Crystal, Space group, Case, Method, Formation energy [eV/atom]
CrGa4, #229, -, DFT (r2SCAN), -0.10
ScAsSe, P4/nmm, -, DFT (r2SCAN), -1.39
Ba7Nb4O21Ti2, #166, -, DFT (r2SCAN), -3.27
Al12C11SiTa36, #10, spin-restricted, DFT (r2SCAN), -0.46
Ba2IIn, #63, -, r2SCAN+rVV10, -1.06
FNb16O24, #2, spin-restricted, DFT (r2SCAN), -2.52
C2Hf3, #12, -, r2SCAN+rVV10, -0.95
Cu2CdGeSe2S2, Pmn21, -, DFT (r2SCAN), -0.47
ReTa5, #123, -, r2SCAN+rVV10, -0.19
Hf14O32TaZr, #1, -, DFT (r2SCAN), -3.73
BLa2Pt4, #11, -, DFT (r2SCAN), -1.06
AgCu2PSe4, #121, -, r2SCAN+rVV10, -0.18
open-framework Si (Si24), #63, -, DFT (r2SCAN), 0.11
CuMg4, #127, -, DFT (r2SCAN), 0.01
F5LiSi, #15, -, r2SCAN+rVV10, -3.37
HfTi3N4, Cmmm, -, DFT (r2SCAN), -1.92
AsGa4Sb3, #121, -, DFT (r2SCAN), -0.28
Mn3Pt, P-4m2, -, DFT (r2SCAN), -0.47
Sb2SiTi4V, #140, -, DFT (r2SCAN), -0.65
Ca16O48WZr15, #2, -, DFT-PBEsol, -3.31
BaBiIn, #62, -, r2SCAN+rVV10, -0.81
double perovskite O6Sr2TaY, -, -, r2SCAN+rVV10, -3.53
GaGeO3, #162, -, HSEsol, -1.79
Cu4P8Si, #88, -, DFT (r2SCAN), -0.18